Calculated properties

In2 O6 Sn3 (I4/mmm) | AM05 | CBM effective mass 0.33 m_e
alpha′-Ag3In (Pm-3m) | LAK | incompressibility 63 GPa
Al1 Ga3 In1 P5 (R3m) | GFN1-xTB (tight binding) | incompressibility 71 GPa
Mo2 Ta1 W3 (Cm), -1% uniaxial strain parallel to [010] | r²SCAN | lattice parameter a 9.578 angstrom | b-axis lattice constant 4.468 angstrom | c lattice constant 5.525 angstrom | D_calc 15.89 g/cm^3 | average distance from each atom to its closest neighbor 2.737 angstrom | minimum first-shell distance around Mo 2.739 angstrom